When S in place of an interfacial Al atom in the Al3Sc(111)/Ti(0001) coincidence cell (0.87 nm² of interface per solute atom, supercell with 1:4 surface cells, rotation angle 0°, in-plane strains in Ti of -1.6% and -1.6%) is calculated with RPBE (remark: the same calculation in r2SCAN missed its lab check; an idealized interface, with no sites tried inside the Ti; the conductor would break within itself first), the ΔW_sep per solute atom (Rice-Wang), solute on the Al3Sc fracture surface, negative for embrittlement is -0.48 eV. When the gas-phase reaction Al(CH3CH(CH2)CH3)2(N(CH3)2) → Al(CH3CH(CH2)CH2)(CH3CH(CH2)CH3) + HN(CH3)2 is calculated with r²SCAN-D4//PBE0-D3(BJ) (remark: the same calculation in ωB97M-V missed its lab check on main-group barriers; the saddle lies below the separated products), the ΔH‡ at 298 K for one step is 149.3 kJ mol⁻¹. When a Zn atom (neighbours O at 1.90, 1.93, 2.05 and 2.24 Å; nearest metal Ga at 3.17 Å; 2.8 Å from the defect) at interstitial H (charge 0; as H on metal; nearest metals Zn at 1.9 Å, Zn at 1.9 Å, Zn at 2.8 Å, Ga at 2.9 Å and Ga at 3.4 Å) in a-Ga-Zn-O (cation ratio Ga:Zn = 1:2) is calculated with HSE06 on r²SCAN geometries (remark: a learned potential made the glass; the structure isn't a minimum in HSE06; the isotropic part lacks core polarization; this form is never the stable one in HSE06), the isotropic ⁶⁷Zn hyperfine coupling constant is -4.0 MHz, the ⁶⁷Zn hyperfine principal value (smallest in magnitude) is -3.9 MHz, the ⁶⁷Zn hyperfine tensor eigenvalue of second-largest magnitude is -4.0 MHz and the ⁶⁷Zn hyperfine tensor eigenvalue of greatest magnitude is -4.2 MHz. We ran HSE06 on substitutional In (InSi) in diamond cubic silicon (charge 0, spin 1/2, about Cs symmetry, nucleus: In with 4 Si at 2.52 to 2.60 Å, part of the defect, 2.6 Å from the atom with the most spin) (remark: the cell is far too small for this state; the isotropic part lacks core polarization) and found that its ¹¹⁵In hyperfine A-tensor eigenvalue with the smallest absolute value is 1.29 MHz, its ¹¹⁵In A-tensor principal component (middle in magnitude) is -149 MHz and its ¹¹⁵In hyperfine A-tensor eigenvalue with the largest absolute value is -149 MHz. We ran r²SCAN+rVV10//rev-vdW-DF2 on the reaction MoCp(CO)2(NO)(g) + 11/3 O3(g) → Mo(s) + 7 CO2(g) + 5/2 H2(g) + 1/2 N2(g) (remark: this method missed its lab check, putting depositions too far uphill) and found that its ΔE_rxn (electronic) is -30.11 eV, its free energy of reaction, ΔG_r, at 200 °C and a partial pressure of 1 bar for each gas is -33.49 eV, its free energy of reaction, ΔG_r, at 300 °C and a partial pressure of 1 bar for each gas is -34.14 eV and its free energy of reaction, ΔG_r, at 400 °C and a partial pressure of 1 bar for each gas is -34.78 eV. When the reaction Cl* + H* → HCl(g) (recombinative desorption) at neighbouring atoms of two dimers in one row (Si-Cl and Si-H) on H-passivated Si(001)-2×1, except at the reaction site, with a single subsurface C atom just below that site (periodic surface cell, 2.36 nm²) is calculated with rev-vdW-DF2//r²SCAN+rVV10 (remark: r2SCAN+rVV10 missed its lab check on barriers; the saddle may be that of another motion), the activation barrier is 2.80 eV, the backward barrier from the adsorbed products is -0.11 eV and the maximum uphill energy along the full pathway through desorption, from any state to any later one is 3.18 eV. We ran r²SCAN+rVV10 on wurtzite Al0.75Sc0.25N with Mg on 12.5% of the cation sites and compensating vacancies on 4.17% of the N sites (zero stress, single Al30Sc12Mg6N46 SQS, homogeneous polarization switching via the nonpolar h-BN-like phase) (remark: not checked against measurements) and found that its ferroelectric switching barrier is 62.0 meV per formula unit and its energy of the switched state relative to the initial state, with the dopant sites unchanged is 9.5 meV per formula unit. When the reaction CHC* → CH* + C* on Al/Sc-terminated Al3Sc(111) is calculated with optB88-vdW//rev-vdW-DF2 (remark: the same calculation in rev-vdW-DF2 missed its lab check), the reaction barrier measured from the adsorbed reactant is 1.06 eV. When P on Si's site next to interstitial O in α-quartz SiO2 [P3221] (charge 0, spin 1/2, about C2 symmetry, nucleus: P with 5 O at 1.57 to 1.65 Å, part of the defect, 1.57 Å from the atom with the most spin) is calculated with DD-PBE0 on HSE06 geometries, the spin density integrated over the atom's Voronoi cell is -0.024 electrons. When the TS1 structure for attack of H3PO4 on Si(NH2)3-N(CH3)SiH3 (a molecular model of SiCN) leading to Si–N cleavage in water (3 further explicit waters, etchant at 1 mol/L, associative path; at this point: Si-O forms and H transfer) is calculated with ωB97M-V/SMD//B3LYP-D4, the Si–N(leaving group) Wiberg bond index is 0.81, the IAO charge on the central Si atom is 1.74 e, the leaving-nitrogen IAO charge is -1.02 e and the Wiberg index of the developing Si···O bond is 0.14. When an adsorbed C atom on Co/Si-terminated CoSi(100) in the presence of preadsorbed Si (15.4 atoms nm⁻²) (cell cross-section 1.17 nm^2) is calculated with r²SCAN+rVV10//rev-vdW-DF2 (remark: the same calculation in rev-vdW-DF2 missed its lab check on clean surfaces; the surface itself rearranges; the slab's lower magnetic state isn't used), the ΔE_f [CH4(g)/H2(g) reference] is 1.55 eV and the ΔΔE_ads vs. clean surface (positive = weaker binding) is -1.23 eV. When Be substituting for Zn at the I2 intrinsic stacking fault on (0001) in zinc oxide [P6_3mc] (charge state 0) is calculated with PBEsol on r²SCAN geometries (remark: not checked against measurements), the E_seg at the site nearest the fault plane, negative for binding is 0.018 eV and the minimum segregation energy among sites near the fault, negative if attractive is 0.000 eV. When an In atom (bonded to 6 O; 3.31 Å from the defect) at interstitial H (charge +1; as a hydroxyl; nearest metals Zn at 2.5 Å, Zn at 2.6 Å, Zn at 2.6 Å, Zn at 2.9 Å and Zn at 3.0 Å) in a-In–Ga–Zn–O with cation ratio In:Ga:Zn = 1:1:2 is calculated with HSE06 on r²SCAN geometries (remark: such values missed their lab check, which had only other elements; a learned potential made the glass; includes a lasting rearrangement of the glass), the quadrupole coupling constant C_Q of ¹¹⁵In is -256 MHz. We ran LAK on r²SCAN geometries on a Zn atom (bonded to 4 O; 2.70 Å from the defect) at interstitial H (charge -1; as H on metal; nearest metals Ga at 1.7 Å, Zn at 1.7 Å, Ga at 2.5 Å, Zn at 2.7 Å and Ga at 3.0 Å) in a-In–Ga–Zn–O with cation ratio In:Ga:Zn = 1:2:1 (remark: such values missed their lab check; a learned potential made the glass; usually not the lowest form at this charge; includes a lasting rearrangement of the glass; the sign means little, as η is near 1) and found that its zinc-67 quadrupolar coupling C_Q is 22.3 MHz. We ran ωB97M-V/SMD//B3LYP-D4 on the intermediate for In-N bond breaking in aqueous HF etching of InN (cluster model InCl2(H2O)-NH2) (3 further explicit waters, etchant at 1 mol/L, a path on which the metal first binds the new group; at this point: with the bond whole and a new group other than water on the metal) and found that its In–N(leaving group) Wiberg bond index is 0.34, its IAO charge on the central In atom is 1.35 e, its leaving-nitrogen IAO charge is -0.81 e and its Wiberg bond order of the new In–F bond is 0.38. We ran r²SCAN+rVV10 on a Te-on-Sb substitution (TeSb) in zinc-blende aluminum antimonide and found that its Q_Bader(Te), q = +1 is -1.43 e and its Q_Bader(Te), q = -1 is -1.37 e. When an O atom (bonded to 3 In and 1 Ga; 3.60 Å from the defect) at interstitial H (charge +1; as a hydroxyl; nearest metals Zn at 2.5 Å, Ga at 2.5 Å, In at 2.6 Å, Ga at 2.7 Å and In at 2.8 Å) in a-In–Ga–Zn–O with cation ratio In:Ga:Zn = 2:1:1 is calculated with LAK on r²SCAN geometries (remark: such values missed their lab check; a learned potential made the glass), the C_Q(¹⁷O) is -2.44 MHz. When TlCu6S4 [I4/mmm] (r2SCAN-optimized geometry) is calculated with HSE06, the resistivity–mean free path product for transport along a, constant-λ approximation is 27.7 ×10⁻¹⁶ Ω m², the ρ₀λ product along c (constant mean free path approximation) is 155 ×10⁻¹⁶ Ω m² and the constant-mean-free-path ρλ (harmonic mean over the three principal axes) is 38.2 ×10⁻¹⁶ Ω m². We ran rev-vdW-DF2//r²SCAN+rVV10 on H2O adsorbed on a full inhibitor layer of acetylacetone (enol) (bound by Hacac + OH* → C5H7O2* + H2O; 3.1 per nm²) on amorphous Ta2O5 with 4.7 OH per nm² (1.27 nm² cell) (remark: r2SCAN+rVV10 missed its lab check on layers' densities and losses; one patch of a glass that a learned potential made; the slab has a lower form) and found that its energy of molecular adsorption, with negative values meaning bound is -0.49 eV. We ran PBEsol on polar orthorhombic Hf0.25Zr0.75O2 with Ce substituting for 3.12% of the cations (zero external stress, one special quasi-random Zr24Hf7CeO64 cell, domain-wall-free switching with interchange of the spacer and polar layers) (remark: the same calculation in r2SCAN+rVV10 missed its lab check; another path to the same state is lower; real films switch at far lower fields) and found that its theoretical intrinsic coercivity from the steepest slope of the polarization-reversal path, forward is 15.9 MV/cm and its intrinsic coercive field from max. dE/dP along the path, backward switching is 15.8 MV/cm. When an O3≡Si• dangling bond near the SiO2/Si0.75Ge0.25(001) interface, with the Si0.75Ge0.25 pseudomorphically strained to Si (3.6 Å into the amorphous SiO2 from interface 2, total charge 0, reaction: Si-H + H2O → Si-OH + H2) is calculated with r²SCAN+rVV10 (remark: one path at one site in one model; not checked against measurements), the initial-state energy relative to the isolated neutral passivated site and gas-phase H2O is -0.47 eV and the saddle-point energy measured from the neutral passivated site and a gas-phase H2O molecule at infinite separation is 1.03 eV. We ran ωB97M-V//ωB97X-D3(BJ) on the gas-phase dissociative electron attachment e⁻ + MnMe(CO)2 → MnMe(CO)⁻ + CO (remark: not checked against measurements; spin-contaminated) and found that its thermochemical onset at 0 K is -0.23 eV. When a Cu-on-Ga substitution (CuGa) in gallium antimonide-I is calculated with r²SCAN+rVV10 with HSE06 band edges (remark: a further charge may be stable; this method missed its lab check), the highest stable defect charge state is 0.00 e and the lower limit of the stable charge states is -2 e. We ran B3LYP-D4/C-PCM with no outer waters on Co(C3H4N2)2(H2O)4²⁺ (aq) (octahedral, quartet, ligand bound by 2 ring N, protonated at ring N ×2; ligand, in any protonation state: pyrazole) and found that its cobalt–ring nitrogen bond length is 2.081 Å, its shortest cobalt–water bond length is 2.129 Å and its length of the longest cobalt–water bond is 2.186 Å. When the anation of aqueous [PdCl2(H2O)2] by Cl⁻ to give [PdCl3(H2O)]⁻ and H2O is calculated with r²SCAN-D4/SMD//B3LYP-D4 with no outer waters (remark: the same calculation in ωB97M-V/SMD missed its lab check; the method's mean absolute error on like measurements is 8.8 log units), the common logarithm of the equilibrium binding constant at 25 °C is 10.7. When the reaction Si-O + HF → Si-F + H-O of one molecule with one Si-O bond in a-SiOC (9 at.% C, H-free, Si42C10O64 supercell) (attack at the Si of one SiO3C1 unit, 1.7 Å bond picked for low saddle-point energy, leaving O shared by 2 Si with a bridging angle of 125°) is calculated with transition-state theory on r²SCAN+rVV10 (remark: not checked against measurements; the glass is a bond-switching model; no tunnelling or back reaction), the common logarithm of the preexponential factor A in s⁻¹ (T = 900 °C, zero-point contribution included) is 12.0. We ran transition-state theory on HSE06-D3(BJ)//r²SCAN+rVV10 on the reaction [C5H7O2]* + TiCl4 → Cl* + [C5H7O2]TiCl3 at a full inhibitor layer of acetylacetone (enol) (bound by Hacac + NH2* → C5H7O2* + NH3; 3.4 per nm²), less one molecule per cell, on amorphous Si3N4 with 4.3 NH2 and 4.3 NH per nm² (1.16 nm² cell, gas at 10 Pa) (remark: not checked against measurements; its edge-sharing tetrahedra may be unusually reactive; one patch of a glass that a learned potential made; the slab has a lower form; with estimated vibrations) and found that its log10 of the first-order rate constant for reaction of the adsorbed species, in s⁻¹, at 250 °C is -13.8. We ran B3LYP-D4/C-PCM on the transition state in the aqueous oxidation of the Ge-Sn bond of GeH2(OH)-SnH3 (a cluster model of GeSn) by peracetic acid (3 further explicit waters, etchant at 1 mol/L, one-step oxidation; at this point: Ge-O forms, Sn-O forms, Ge-Sn breaks and O-O breaks) and found that its Ge(central)–Sn(leaving) bond length is 2.761 Å, its absolute value of the imaginary frequency is 538 cm⁻¹, its internuclear distance of the nascent Ge–O bond is 2.406 Å and its attack angle relative to the bond to the leaving group is 59 deg. When an As atom (bonded to 3 Cl, and to Cu of the surface) of intact adsorbed AsCl3 on bare Cu(111) (coverage 1.14 per nm²) is calculated with RPBE ΔSCF on r²SCAN+rVV10 geometries (remark: not checked against measurements; at best metastable, as a reacted form is lower), the As 3d5/2 chemical shift from arsenic bonded to 3 Cl in the free AsCl3 molecule, vacuum-referenced by adding the adsorbate-free surface's work function is -3.57 eV. We ran ωB97M-V//ωB97X-D3(BJ) on the gas-phase abstraction Ru(C2H5)Cp(CO)2 + NH2 → Ru(C2H4)Cp(CO)2 + NH3 (remark: this method missed its lab check on transition metals' reaction enthalpies) and found that its molar reaction enthalpy Δ_rH at T = 298 K is -64.2 kJ mol⁻¹, its reaction Gibbs energy Δ_rG at 100 °C and 1 bar is -68.1 kJ mol⁻¹, its reaction Gibbs energy Δ_rG at 200 °C and 1 bar is -69.3 kJ mol⁻¹, its reaction Gibbs energy Δ_rG at 300 °C and 1 bar is -70.7 kJ mol⁻¹ and its reaction Gibbs energy Δ_rG at 400 °C and 1 bar is -72.0 kJ mol⁻¹. We ran PBEsol ΔSCF on HSE06 geometries on an O atom (bonded to 3 Al at 1.78 to 1.84 Å; 2.4 Å from the defect's centre; 5.3 Å into the amorphous Al2O3 from the interface) at an O vacancy (charge 0; 5.1 Å into the amorphous Al2O3 from the interface) in a stack of amorphous Al2O3 on amorphous InGaZnO4 (remark: atoms' shifts narrowly missed their lab check; one small model of the interface; the band offset between the layers probably has the wrong sign) and found that its core-level shift (CLS) of O 1s from its mean binding energy inside the pristine (defect-free) amorphous InGaZnO4 is 0.60 eV, its O 1s initial-state shift with respect to the average binding energy in the interior of the amorphous InGaZnO4 without the defect is -0.46 eV and its screening contribution to the O 1s binding-energy shift with respect to the average inside the a-InGaZnO4 without the defect is 1.06 eV. When a regular Si-O bond near the interface of HfO2/SiO2 on Si0.75Ge0.25(001) strained to Si (0.5 Å into the amorphous SiO2 from interface 1, the upper (001) face of Si0.75Ge0.25 against SiO2, total charge 0, reaction: Si-O + H2 → Si-H + H-O) is calculated with HSE06 + transition-state theory with a kT/h prefactor (remark: one path at one site in one model; may include a change elsewhere in the stack; the reactants have a lower arrangement; not checked against measurements), the lg(k_f/s⁻¹), ZPE-corrected, at 125 °C is -11.4 and the lg(k_f/s⁻¹), ZPE-corrected, at 400 °C is -1.2.